Calculations on the reaction O-[C3H9Si]* + MoO2Cl2 → O-MoO2Cl* + [C3H9Si]Cl at a full inhibitor layer of (diethylamino)trimethylsilane (bound by SiMe3(NEt2) + H* → SiC3H9* + C4H11N; 2.8 per nm²), less one molecule per cell, on amorphous SiO2 with 4.1 OH per nm² (1.45 nm² cell, gas at 10 Pa) with transition-state theory on HSE06-D3(BJ)//r2SCAN+rVV10 (remark: not checked against measurements; one patch of a glass that a learned potential made; the slab has a lower form; with estimated vibrations) yield a log10(net TOF / s⁻¹) at 250 °C, without competing reactions of -9.8, a log10(net TOF / s⁻¹) at 400 °C, without competing reactions of -7.7 and a log10(net TOF / s⁻¹) at 550 °C, without competing reactions of -6.3.